Calculated properties

With r2SCAN shifted to the HSE06 gap + SOC, we obtain for rhombohedral Li2O6PuSr (space group R-3) a RI (long-wavelength limit) of 2.15, an electronic part of the relative permittivity (ε_el) of 4.60, a refractive index n (λ = 589 nm) of 2.71, an optical anisotropy Δn in the long-wavelength limit of 0.195, a double refraction for 589 nm light of 0.756 and a direct absorption onset at α = 1 μm⁻¹ of 2.27 eV.

With r2SCAN, we obtain for monoclinic Ag2AsCr2S6 (space group C2/m) a per-atom electron population of the occupied Ag(4d) states of 9.8, an occupied Ag 4d band centre relative to the VBM of -3.78 eV, a per-atom electron population of the occupied Cr(3d) states of 4.7, an occupied Cr 3d band centre relative to the VBM of -2.40 eV, a per-atom electron population of the occupied As(4s) states of 1.8 and an occupied As 4s band centre relative to the VBM of -10.77 eV.

With r2SCAN, we obtain for tetragonal Al4Pd3Sr2Zn (space group P-4m2) a L* of 88, an a* of -3, a b* of 7 and a chroma C* of 8.

Calculations on YCuSnSeS2 (space group Cmcm) with r2SCAN + SOC yield a valence-band spin splitting of 0.00 meV, a coefficient α of the SOC-induced valence-band spin splitting of 0.00 eV Å, a conduction-electron spin splitting of 0.00 meV and a spin-splitting strength α in the conduction band of 0.00 eV Å.